Computed values

[vdW-DF2] ethanethiol on the clean Au(111) surface, coverage 0.86 per nm², intact (remark: the real surface's reconstruction is left out): shortest bond from adsorbate S to surface Au = 2.80 Å